Simulation summary

rhombohedral Ti2InN (titanium indium nitride) (R3m)
functional: DFT-HSE06
density of states within about 0.4 eV of the Fermi energy: 0.390 states/eV per atom